Computed values

Crystal, Case, Method, Remark, C_Q(¹⁷O) [MHz], Asymmetry parameter η of the electric field gradient tensor
amorphous InZnO_x (In/Zn = 1/5), "O atom (bonded to 4 Zn; 3.55 Å from the defect) at an O vacancy (charge 0; the missing O was bonded to 2 In and 2 Zn; nearest metals In at 1.7 Å, Zn at 1.9 Å, Zn at 2.1 Å, In at 2.9 Å and Zn at 3.2 Å)", r2SCAN meta-GGA, such values missed their lab check; a learned potential made the glass; it may ionize in a larger cell, -2.81, 0.30
amorphous phase of In-Ga-Zn-O with 3:2:1 cation stoichiometry, "O atom (bonded to 1 In and 2 Ga; 3.27 Å from the defect) at interstitial H (charge -1; as a hydroxyl; nearest metals Ga at 2.3 Å, Zn at 2.6 Å, In at 2.7 Å, Ga at 2.7 Å and Ga at 3.0 Å)", r2SCAN meta-GGA, "such values missed their lab check; a learned potential made the glass; it may ionize in a larger cell; metals trap two of the electrons, and in HSE06 such forms are almost never as stable as charge +1", 5.23, 0.26